{"compound": "Au2 Na1 Y1", "space_group": "Cmcm", "method": "PBE", "total magnetic moment per atom [μB per atom]": 0.00}
{"compound": "Ca1 Ce1 Cs2 I6", "space_group": "Fm-3m", "method": "r²SCAN+U", "total magnetic moment per atom [μB per atom]": 0.20}
{"compound": "Cs3Fe2F9", "space_group": "P63/mmc", "method": "r²SCAN+U", "remark": "the magnetic order is undecided", "total magnetic moment per atom [μB per atom]": 0.71}
{"compound": "Ge2 La1 Sb1 Se6", "space_group": "R3", "method": "rev-vdW-DF2", "total magnetic moment per atom [μB per atom]": 0.00}
{"compound": "Cs3KV2O6F2", "space_group": "P-3m1", "method": "r²SCAN+rVV10", "total magnetic moment per atom [μB per atom]": 0.00}
{"compound": "Mn3IrH", "space_group": "R-3m", "method": "r2SCAN", "total magnetic moment per atom [μB per atom]": 0.00}
{"compound": "Ba2IrSi5", "space_group": "Amm2", "method": "r2SCAN", "total magnetic moment per atom [μB per atom]": 0.00}
{"compound": "Nb1 Te4 Zr1", "space_group": "P2/m", "method": "r²SCAN+D4", "remark": "the magnetic order is undecided", "total magnetic moment per atom [μB per atom]": 0.02}
{"compound": "As1 Pd1 Y1", "space_group": "P6_3/mmc", "method": "r2SCAN", "total magnetic moment per atom [μB per atom]": 0.00}
{"compound": "K1 N1 O3", "space_group": "P3_1", "method": "PBE", "total magnetic moment per atom [μB per atom]": 0.00}
{"compound": "Co2 Sn1 Y1", "space_group": "Fm-3m", "method": "r2SCAN", "total magnetic moment per atom [μB per atom]": 0.00}
{"compound": "GaO(OH)", "space_group": "Pca21", "method": "r2SCAN", "total magnetic moment per atom [μB per atom]": 0.00}
{"compound": "Ca1 F6 Mg2", "space_group": "P-31m", "method": "r2SCAN", "total magnetic moment per atom [μB per atom]": 0.00}
{"compound": "Ag2 Ca1 O2", "space_group": "P4_12_12", "method": "HSE06", "total magnetic moment per atom [μB per atom]": 0.00}
{"compound": "Cu2 Lu1 Rh1 S4", "space_group": "Pmc2_1", "method": "r2SCAN", "total magnetic moment per atom [μB per atom]": 0.00}
{"compound": "Mn1 Nb1 O4", "space_group": "Pc", "method": "r²SCAN+U", "total magnetic moment per atom [μB per atom]": 0.00}